DFT results

AgCdHgAlS4 (Ama2) | LDA (remark: doubtful: it includes the strain energy of another functional's geometry) | formation energy referenced to the Ama2 phases of AgCd2AlS4 and AgHg2AlS4: 1.265 meV/atom
Ag2Cd3HgAl2S8 (Pm, #6) | PBE0 (remark: doubtful: it includes the strain energy of another functional's geometry) | formation energy referenced to the Ama2 phases of AgCd2AlS4 and AgHg2AlS4: -2.266 meV/atom